When a nanosheet of 2H-niobium disulfide (3 layers) is calculated with LDA, the density of electronic states g(E) within roughly 0.2 eV on either side of the Fermi level is 0.856 states/eV per atom.
We ran GGA-PBEsol on the (001) facet of copper (Cu) (Fm-3m, cubic) (14.5 Å film) and found that its density of electronic states g(E) within roughly 0.2 eV on either side of the Fermi level is 0.325 states/eV per atom.
When Ni2GeSi (100) (Pmn21, orthorhombic) (8.5 Å film) is calculated with GGA-PBE, the density of electronic states g(E) within roughly 0.2 eV on either side of the Fermi level is 0.482 states/eV per atom.
When intermetallic Ta2W3 (010) (Fmmm, orthorhombic) (9.1 Å film) is calculated with GGA-PBE, the density of electronic states g(E) within roughly 0.2 eV on either side of the Fermi level is 0.708 states/eV per atom.
We ran GGA-PBEsol on B2 cobalt monosilicide (110) (7.8 Å film) and found that its density of electronic states g(E) within roughly 0.2 eV on either side of the Fermi level is 0.683 states/eV per atom, its spin polarization around the Fermi energy is 0.51 % and its highest spin moment of any atom is 0.229 μB.
We ran GGA-PBEsol on the (11-20) facet of HfZrRu2Sb2 (hafnium zirconium ruthenium antimonide) (R3m, rhombohedral) (6.6 Å film) (remark: doubtful: the cell's symmetry or starting geometry may have kept it from a lower structure) and found that its density of electronic states g(E) within roughly 0.2 eV on either side of the Fermi level is 1.183 states/eV per atom.
When intermetallic W2Mo (110) (Cmme, orthorhombic) (6.4 Å film) is calculated with GGA-PBEsol, the density of electronic states g(E) within roughly 0.2 eV on either side of the Fermi level is 0.983 states/eV per atom.
We ran GGA-PBEsol on Ni3Sn2Sb2 (nickel tin antimonide) (C2/m, monoclinic) and found that its density of electronic states g(E) within roughly 0.2 eV on either side of the Fermi level is 0.432 states/eV per atom.
We ran LDA on CdSn3O4 (Amm2) and found that its density of electronic states g(E) within roughly 0.2 eV on either side of the Fermi level is 0.087 states/eV per atom.
When the (110) facet of PbGe (lead germanide) (F-43m, cubic) (18.2 Å film) is calculated with GGA-PBE, the density of electronic states g(E) within roughly 0.2 eV on either side of the Fermi level is 0.240 states/eV per atom.
We ran GGA-PBE on the (100) facet of Hf3Ge2 (hafnium germanide) (P4/mbm, tetragonal) (3.6 Å film) and found that its density of electronic states g(E) within roughly 0.2 eV on either side of the Fermi level is 1.299 states/eV per atom.
When a nanosheet of NbSnS4 (niobium tin sulfide) (P2/m, monoclinic) (3 layers) is calculated with r2SCAN+D3(BJ)-ATM, the density of electronic states g(E) within roughly 0.2 eV on either side of the Fermi level is 0.435 states/eV per atom.